Q: What does PBE+D3(BJ) give for Zn2Cd3Sn3O8 (P4mm) (at 2 GPa)?
A: The calculated electronic band gap is 0.00 eV.

Q: What does PBEsol give for ScBN₂ (P3m1) (under 5 GPa) (remark: doubtful)?
A: The electron band mass is 1.03 m_0.

Task: estimate the PBE result for a sheet of AsSbSeTe2.
Answer: calculated electronic band gap 0.31 eV

Task: estimate the PBEsol result for CuAu-ordered In₀.₅Ga₀.₅Sb (P4̄m2) (+1.6% uniaxial deformation along [100]).
Answer: unit-cell edge length c 6.286 Å, crystallographic density Dx 5.593 g/cm^3, ⟨dNN⟩ 2.711 Å, shortest Ga–neighbor distance in the first coordination shell 2.676 Å, longest Ga bond length in the first coordination shell 2.690 Å and average strain perpendicular to the loading direction -0.435 %

Task: estimate the r²SCANh result for Sc2AlN3 (Immm) (+3% biaxial strain in the (001) plane, other dimensions held).
Answer: calculated electronic band gap 1.63 eV

Task: estimate the rSCAN result for a nanosheet of Pt₃TeS₂Se₃ (ε_biax = -2% in plane).
Answer: VBM depth below vacuum 5.81 eV

Task: estimate the PET-OMat-S (machine-learned potential) result for In3GaSbBi3 (Pmm2) (+1% uniaxial strain along [100]).
Answer: volume 29.9 Å³/atom

Q: What does PBE give for CSi₂ (P3m1)?
A: The density of states within about 0.4 eV of the Fermi energy is 0.183 states/eV per atom.

Q: What does PBE give for InAlPSb (R3m) (at 3 GPa)?
A: The direction-averaged hole mass mh (harmonic mean) is 0.159 m_0.

Task: estimate the PBE result for hcp Ta (P6₃/mmc).
Answer: density of states within about 0.2 eV of the Fermi energy 1.235 states/eV per atom and Fermi velocity averaged over the Fermi surface 5.149 10⁵ m/s

Q: What does rev-vdW-DF2 give for Pb8C7Ge (P3m1) (at 4 GPa)?
A: The volume is 19.3 Å³/atom.

Task: estimate the AM05 result for LaYAl₂O₆ (Imm2) (remark: doubtful).
Answer: direction-averaged hole mass mh (harmonic mean) 1.017 m_0

Task: estimate the MACE-MPA-0+D3(BJ) (machine-learned potential) result for tetragonal NaTaO₃ (remark: without LO-TO splitting).
Answer: top zone-centre optical mode 914 cm⁻¹

Task: estimate the PET-MAD-S 1.6 (machine-learned potential) result for CoNi3Si8 (Pmmm) (-1% biaxial strain in the (001) plane) (remark: without LO-TO splitting).
Answer: top zone-centre optical mode 443 cm⁻¹

Task: estimate the SCAN result for ordered W₀.₅Mo₀.₅Te₂ (P6̄m2) (remark: doubtful: it includes the strain energy of another functional's geometry).
Answer: E_form -0.13 eV/atom

Q: What does PBEsol give for Ti2Mo2CN (Cmmm)?
A: The volume is 12.2 Å³/atom.